First-principles data

When Hf2GeSiO8 [I-4] is calculated with SevenNet-l3i5+D3(BJ) (machine-learned potential), the lowest optical phonon at the zone centre (negative if imaginary) is 132.7 cm⁻¹.

When cubic AlF3 ((111)-plane biaxial strain: -0.75%) is calculated with GGA-PBEsol, the lowest optical phonon at the zone centre (negative if imaginary) is 208.1 cm⁻¹, the mean electronic relative permittivity is 1.915, the long-wavelength refractive index (mean over directions) is 1.384 and the birefringence (extraordinary less ordinary index) is 0.003. Experiment gives unstrained AlF3 (R-3c) a refractive index of 1.38 (at 589 nm).

When Al2GaInSc8N12 [No. 2] ((001)-plane biaxial strain: -1.5%) is calculated with r2SCAN meta-GGA, the lowest optical phonon at the zone centre (negative if imaginary) is 135.9 cm⁻¹.

When TaScO4 [No. 36] is calculated with CHGNet 0.3.0 (machine-learned potential), the lowest optical phonon at the zone centre (negative if imaginary) is -73.33 cm⁻¹.

We ran SevenNet-0 (machine-learned potential) on Ba3Sn2O7 [I4/mmm] and found that its lowest optical phonon at the zone centre (negative if imaginary) is 65.94 cm⁻¹.

When Al8P7N [R3m] is calculated with MACE-MPA-0 (machine-learned potential), the lowest optical phonon at the zone centre (negative if imaginary) is 48.49 cm⁻¹.

We ran SevenNet-0+D3(BJ) (machine-learned potential) on stannite CdCu2SiTe4 (pressure: 2 GPa) (remark: doubtful: it relaxed to a cell whose proportions differ from the given one's by over 8%) and found that its lowest optical phonon at the zone centre (negative if imaginary) is 23.72 cm⁻¹.

When Sn7Si5 [No. 5] is calculated with PET-MAD-S 1.6 (machine-learned potential), the lowest optical phonon at the zone centre (negative if imaginary) is 51.53 cm⁻¹.

When Al4Se3S [No. 156] ((0001)-plane biaxial strain: -1.5%) is calculated with PBE+D3(BJ), the lowest optical phonon at the zone centre (negative if imaginary) is 22.85 cm⁻¹.

When MoWTaN3 [No. 146] ((0001)-plane biaxial strain: +1.5%) is calculated with GGA-PBE, the lowest optical phonon at the zone centre (negative if imaginary) is 143.6 cm⁻¹.

We ran GGA-PBE on Cu2Pt [No. 164] (+1.5% biaxial strain in (0001), no Poisson relaxation) and found that its lowest optical phonon at the zone centre (negative if imaginary) is 75.56 cm⁻¹.

When A-La2O3 ([1-100]–[11-20] shear strain: +4.5%) is calculated with GGA-PBEsol, the lowest optical phonon at the zone centre (negative if imaginary) is 103.3 cm⁻¹.

When AlGa2As3 [No. 44] is calculated with GFN1-xTB (tight binding), the lowest optical phonon at the zone centre (negative if imaginary) is 60.84 cm⁻¹.

We ran PET-OMAD-S (machine-learned potential) on HfZrCN [P4/mmm] and found that its lowest optical phonon at the zone centre (negative if imaginary) is 179.7 cm⁻¹.

When AlB2-type TiB2 is calculated with rev-vdW-DF2, the lowest optical phonon at the zone centre (negative if imaginary) is 517.1 cm⁻¹.

When NaSb [P4/mmm] is calculated with PET-MAD-S 1.6 (machine-learned potential), the lowest optical phonon at the zone centre (negative if imaginary) is 119.5 cm⁻¹.

We ran GGA-PBEsol on Al2Ru [No. 139] (pressure: 15 GPa) and found that its lowest optical phonon at the zone centre (negative if imaginary) is 294.5 cm⁻¹.

We ran LAK on cubic HfPbO3 [No. 221] and found that its lowest optical phonon at the zone centre (negative if imaginary) is -108.6 cm⁻¹.

When GaInSb2 [No. 156] (uniaxially strained by -1.5% along [1-100]) is calculated with PET-OMAD-S (machine-learned potential), the lowest optical phonon at the zone centre (negative if imaginary) is 32.99 cm⁻¹.

We ran PET-MAD-S 1.6 (machine-learned potential) on HfSeN2S [I-4m2] and found that its lowest optical phonon at the zone centre (negative if imaginary) is -82.06 cm⁻¹.

When CdCl2-type NiCl2 (+2% biaxial strain in (0001), no Poisson relaxation) is calculated with r2SCAN+rVV10, the lowest optical phonon at the zone centre (negative if imaginary) is 171.5 cm⁻¹.

We ran MACE-MPA-0 (machine-learned potential) on Pb3HfTi2O9 [Cmmm] and found that its lowest optical phonon at the zone centre (negative if imaginary) is -179.8 cm⁻¹.

When SnF2Br2 [No. 65] ((010)-plane biaxial strain: +1.2%) is calculated with rVV10, the lowest optical phonon at the zone centre (negative if imaginary) is 48.29 cm⁻¹.

We ran vdW-DF-C09 on AlN [No. 216] ((111)-plane biaxial strain: +2%) and found that its lowest optical phonon at the zone centre (negative if imaginary) is 614.9 cm⁻¹.